In2Al5P7 (space group #160)
functional: PET-MAD-S 1.6 (machine-learned potential)
elastic modulus C44: 35.71 GPa
ν (Hill average): 0.271
empirically predicted hardness HV: 6.123 GPa
longitudinal wave velocity of the polycrystalline aggregate: 6.406 km/s
aggregate shear-wave velocity VS: 3.592 km/s
Debye temperature ΘD from the average sound velocity: 425.1 K

Ta3MoCo2 (space group #42)
functional: DFT-r2SCAN
mass per unit volume: 14.03 g/cc
average nearest-neighbour interatomic distance: 2.538 Å
a: 4.911 Å
lattice constant b: 8.640 Å
cell parameter along the c axis: 8.445 Å
average Mo-site bond length (15 nearest neighbors): 2.948 Å

Sc2GaAlN4 (space group #12)
functional: DFT (LDA)
remark: doubtful
electron effective mass m*: 0.44 m_e

CoAsS4 (space group #12)
functional: DFT (LDA)
computed bandgap energy: 0.47 eV

RbK4AgO2Te (space group #123)
functional: DFT-HSE06
electron effective mass m*: 0.61 m_e

In3P2As (space group #164), [0001] axis strained uniaxially by +0.5%
functional: r2SCAN+D3(BJ)
N(E) within ~0.2 eV of EF: 0.450 states/eV per atom

Y3ScO6 (space group #148)
functional: DFT-r2SCAN
computed bandgap energy: 5.20 eV

Ti2S (space group #164)
functional: DFT-HSE06
remark: doubtful: it includes the strain energy of another functional's geometry
E_form: -1.04 eV per atom

Ti3Nb3W2Al4 (space group #139)
functional: MACE-MPA-0 (machine-learned potential)
Voigt–Reuss–Hill shear modulus: 59.44 GPa
E_VRH: 159.6 GPa
highest zone-center phonon frequency of the computed cell: 304.4 1/cm
enthalpy of mixing ΔH_mix from the P4/mmm end members Ti3WAl2 and Nb3WAl2: -14.39 meV/atom
ν (Hill average): 0.343
longitudinal wave velocity of the polycrystalline aggregate: 5.753 km/s

Li2TaNbO4 (space group P-6m2), 1 + 1 superlattice
functional: MN12-SX
computed bandgap energy: 2.43 eV

Al6P5As (space group P-4m2)
functional: DFT-PBEsol
aggregate shear-wave velocity VS: 4.147 km/s
Debye temperature ΘD from the average sound velocity: 499.4 K

BiTeF (space group #186)
functional: DFT-r2SCAN
a: 4.173 Å
cell parameter along the c axis: 11.10 Å
mass per unit volume: 7.052 g/cc
average nearest-neighbour interatomic distance: 2.699 Å
distance from bismuth to the closest atom in its first coordination shell: 2.548 Å
largest Bi–ligand distance in the first coordination shell: 2.548 Å

Mg2Hg2Se3Te (space group P3m1), +1% biaxial strain in the (0001) plane
functional: SevenNet-l3i5+D3(BJ) (machine-learned potential)
energy difference ΔE with respect to the unstrained lattice: 1.278 meV/atom
average in-plane stress (σxx + σyy)/2 (tensile > 0): 0.692 GPa

La3YO6 (space group Cm)
functional: MACE-MPA-0+D3(BJ) (machine-learned potential)
V/N: 15.5 Å3/atom

HfAg2Zn (space group #225)
functional: rVV10
lowest ω_opt(Γ) (< 0 if imaginary): 115.3 1/cm

LaAl4 (space group #139), at the lattice parameters of SrAl4
functional: DFT-PBEsol
average nearest-neighbour interatomic distance: 2.774 Å
average La-site bond length (16 nearest neighbors): 3.468 Å

In2AlGaTe4 (space group #8)
functional: DFT (LDA)
computed bandgap energy: 0.40 eV

TaIrNiZn (space group #119)
functional: DFT-r2SCAN
V/N: 13.9 Å3/atom

ZrPtSi2 (space group #166)
functional: DFT-PBEsol
N(E) within ~0.2 eV of EF: 0.229 states/eV per atom
mean magnitude of the group velocity on the Fermi surface: 5.880 10⁵ m/s
Voigt–Reuss–Hill shear modulus: 60.06 GPa
E_VRH: 160.3 GPa
elastic modulus C11: 287.6 GPa
elastic modulus C12: 144.1 GPa

In8P5Sb3 (space group #6)
functional: DFT-r2SCAN
mass per unit volume: 5.146 g/cc
average nearest-neighbour interatomic distance: 2.609 Å
a: 7.117 Å
lattice constant b: 4.329 Å
cell parameter along the c axis: 15.07 Å
∠(a, c) of the conventional cell: 90.01 °

Cd2Zn2SeS3 (space group C2)
functional: DFT-HSE06
E_form: -0.85 eV per atom

Hf3Pt2 (space group #12)
functional: DFT-HSE06
remark: doubtful: this method may have relaxed the cell to another structure than the given one
N(E) within ~0.4 eV of EF: 0.659 states/eV per atom

In2Ga2P3As (space group #35)
functional: DFT-r2SCAN
V/N: 23.5 Å3/atom

SrCaAuAg (space group #38)
functional: PET-OMAD-S (machine-learned potential)
K0: 39 GPa

VWSb4 (space group #8)
functional: AM05
E_form: 0.06 eV per atom

CoRh3Fe2Ga2 (space group #69)
functional: DFT-HSE06
K0: 194 GPa

Mg2Zn2S3Te (space group #38), [010] axis strained uniaxially by -1.2%
functional: MACE-MPA-0 (machine-learned potential)
V/N: 24.0 Å3/atom

SnSi3 (space group #164)
functional: GFN1-xTB (tight binding)
V/N: 24.1 Å3/atom

BaPtSn2Si (space group #107)
functional: HISS
computed bandgap energy: 0.00 eV

Sn5GeSi3C3 (space group Cm), +2% biaxial strain in the (010) plane
functional: CHGNet 0.3.0 (machine-learned potential)
remark: without LO-TO splitting
maximum zone-center phonon frequency (no LO-TO splitting): 526 1/cm

Zr3WIn2C2 (space group #156)
functional: PET-MAD-S 1.6 (machine-learned potential)
V/N: 17.3 Å3/atom

Ta2WB4 (space group #71)
functional: DFT-HSE06
computed bandgap energy: 0.00 eV